Task: estimate the r2SCAN+rVV10 result for Mg-Si co-doped wurtzite AlN with 16.7% Mg and 16.7% Si on the cation sites ((0001) film, εxx = εyy = +2%, single SQS cell (Al32Mg8Si8N48)).
Answer: crystal volume per cation-sublattice site 21.52 Å³, unit-cell c/a ratio 1.548, internal parameter u averaged over the cell 0.3877 and average in-plane stress (positive = tensile, negative = compressive) 8.1 GPa

Q: What does r2SCAN+rVV10 give for (Zn, Ti) co-doped layered hexagonal AlN with 16.7% Zn and 16.7% Ti on the cation sites, layers held flat (stress-free, Al32Zn8Ti8N48 SQS supercell, one configuration)?
A: The crystal volume per cation-sublattice site is 20.50 Å³ and the unit-cell c/a ratio is 1.269.

Task: estimate the r2SCAN+rVV10 result for the polar Pca2₁ phase of Hf0.5Zr0.5O2 with 3.12 cat.% Ca and compensating vacancies on 1.56% of O sites ((001) film, εxx = εyy = +3%, single SQS cell (Zr16Hf15CaO63)).
Answer: crystal volume per cation-sublattice site 35.15 Å³, average polar distortion amplitude per anion, measured from the fluorite positions 0.234 Å and average in-plane stress (positive = tensile, negative = compressive) 11.0 GPa

Task: estimate the r2SCAN+rVV10 result for rock salt-type Ga0.75Sc0.25N:B (8.33% of cations) (stress-free, Ga32Sc12B4N48 SQS supercell, one configuration).
Answer: crystal volume per cation-sublattice site 20.53 Å³